DFT results

crystal & functional & remark & result \\
\hline
F_Se–V_Se complex with both defects in the same Se plane of free-standing monolayer 2H-WSe$_2$ & r2SCAN+rVV10 & the same atoms are lower as another defect; a lower bound, as the guest's own compounds aren't counted; not checked against measurements & E$_{form}$ of the neutral defect, W-rich, F reference: F$_2$ gas 0.54 eV; E$_{form}$ of the neutral defect, Se-rich, F reference: F$_2$ gas 2.16 eV \\
Mo on W's site beside a vacancy of S in free-standing monolayer 2H-WS2 & HSE & not checked against measurements & formation energy when neutral (from bcc Mo, bcc W and α-S) 2.86 eV \\
substitutional Hf on the Mo site next to S vacancy in freestanding 2H-MoS$_2$ monolayer & HSE & a lower bound, as the guest's own compounds aren't counted; not checked against measurements & uncharged-defect formation energy (Mo-rich, μ_Hf from bulk hcp Hf) 0.99 eV; uncharged-defect formation energy (S-rich, μ_Hf from bulk hcp Hf) -0.47 eV \\
Hf on Mo's site in free-standing monolayer 2H-MoSe2 & rev-vdW-DF2 & not checked against measurements & zero-charge defect formation energy, elemental metal reservoirs hcp Hf and bcc Mo -0.33 eV \\